{"formula": "VTi2C2Si", "sg": "P-6m2, No. 187", "xc": "DFT (PBEsol)", "formation energy [eV per atom]": -0.83}